Calculated properties

Calculations on a Ni-on-Rh substitution in rhombohedral NaRhSe<sub>2</sub> (R-3m, No. 166) (1 in 7) with TASK yield a total magnetic moment per cell of 0.996 μ_B and a max. atomic spin moment m<sub>s</sub> of 0.902 μ_B.
With DFT (r2SCAN), we obtain for a Hg-on-Ga substitution in monoclinic Co<sub>2</sub>GaY<sub>2</sub> (C2/m, No. 12) (1 in 6) (remark: doubtful) a total magnetic moment per cell of 10.64 μ_B.